Crystal & System & Functional & Ti(central)–O(leaving) bond length [Å] \\
\hline
intermediate IM2 in the Ti-O bond-breaking reaction of HF$_{2}$⁻(aq) with the TiO$_{2}$ model cluster Ti(OH)$_{3}$-OTi(OH)$_{3}$ & no further explicit waters, etchant at 1 mol/L, a path on which the metal first binds the new group; at this point: with the bond whole and a new group other than water on the metal & B3LYP-D4/C-PCM & 1.931 \\